Simulation summary

According to r2SCAN+rVV10, CsBi2Br7(010) (No. 2) (outermost layer Br, subsurface Br and Cs) has a Δz of surface Br (positive away from the slab center) of -0.03 Å. At the r2SCAN with HSE06 band edges level, K vacancy in K2Pb(OH)6 (R-3) (remark: further charges may be stable) shows an acceptor ionization energy (0/-1) of 1.55 eV and an Ec − ε(0/-1) of 2.25 eV.